* orthorhombic AlNbZr2 (Cmcm): r²SCAN Zr–Al nearest-neighbor distance 2.88 angstrom, Zr–Nb nearest-neighbor distance 2.95 angstrom
* Sr5Rh3 (P63/mcm): r²SCAN ρλ along the worst axis 64.2 ×10⁻¹⁶ Ω m²
* orthorhombic B2Co2RhY (Cmmm): r²SCAN Bader partial charge averaged over Y sites 1.67 e, Bader partial charge averaged over Co sites -0.14 e, Bader partial charge averaged over Rh sites -0.63 e, Bader partial charge averaged over B sites -0.38 e
* rhombohedral Ir4La8Rh (R-3m): r²SCAN G 18.0 GPa, E 47.3 GPa, negative ratio of transverse to axial strain 0.32, ρ_calc 8.05 g/cm^3, incompressibility K 40.1 GPa, A_U 0.49
* monoclinic C8H16N6S2 (C2/c): r²SCAN+rVV10 bulk modulus B 11 GPa
* orthorhombic BaCu2HfS4 (I222): r²SCAN + spin-orbit coupling r2SCAN+SOC band gap 1.60 eV
* B1 CeS: HSE calculated bandgap 0.00 eV [expt.: band gap = 0 eV (cubic, metallic, no gap)]
* MgTiCuIn (P4mm): r²SCAN EFG tensor eigenvalue V_zz for Mg 0.01 ×10²¹ V/m², EFG tensor eigenvalue V_zz for Ti 1.71 ×10²¹ V/m², η_Q(Ti) 0.00, magnitude of e²qQ/h at the Ti site 10.2 MHz, max. NQR freq. (Ti) 2.19 MHz, EFG tensor eigenvalue V_zz for Cu 1.82 ×10²¹ V/m²
* hexagonal BIr2 (P6_3/mmc): r²SCAN real part of the dielectric constant at a wavelength of 633 nm -0.12, imaginary part of the dielectric function at 633 nm 23
* cubic EuKPd4 (F-43m): r²SCAN m(Eu) 6.78 Bohr magnetons, m(Pd) -0.06 Bohr magnetons
* monoclinic KCmSiSe4 (P2_1): r²SCAN+rVV10 volume per atom 27.9 A^3/atom
* LiCo(SO4)F (P-1): r²SCAN+U bulk/shear modulus ratio 2.13, longitudinal elastic wave velocity (v_l) 5.66 km s⁻¹, shear-wave speed c_s 3.04 km s⁻¹, Debye-averaged speed of sound 3.40 km s⁻¹, Debye temperature T_D 453 K, glass limit of κ_lat 1.3 W/(m·K)
* trigonal Nb2O9Ra3V (P-3m1): r²SCAN+U shifted to the HSE06 gap static refractive index n(0) 2.44, high-frequency dielectric constant ε_∞ 5.94, index of refraction at 589 nm 3.33, long-wavelength refractive-index anisotropy 0.043, birefringence Δn at 589 nm 0.534, photon energy hν at the 1 per micron onset of direct absorption 2.08 eV
* tetragonal GaLiSr (I4/mmm): r²SCAN reflectance dip wavelength 560 nm, R at the reflectance dip 52 %
* HfAgAuZn (F-43m): r²SCAN Bader partial charge averaged over Hf sites 1.76 e, Bader partial charge averaged over Ag sites -0.62 e, Bader partial charge averaged over Au sites -1.37 e, Bader partial charge averaged over Zn sites 0.23 e
* orthorhombic CsF6ScZn (Imma): r²SCAN shifted to the HSE06 gap refractive index along the a axis at 589 nm 1.49, refractive index n_b at 589 nm 1.47, refractive index for 589 nm light polarised parallel to the c-axis 1.48